Compound & Symmetry & Theory & Hill-averaged shear modulus G$_H$ [GPa] & Young's modulus (Voigt–Reuss–Hill average) [GPa] & Elastic constant C$_{11}$ [GPa] & Elastic constant C$_{12}$ [GPa] & Elastic constant C$_{13}$ [GPa] & Elastic constant C$_{33}$ [GPa] \\
\hline
TaSiC$_2$ & P3m1 & PET-MAD-S 1.6 (machine-learned potential) & 112.1 & 285.2 & 367.5 & 90.31 & 138.2 & 422.0 \\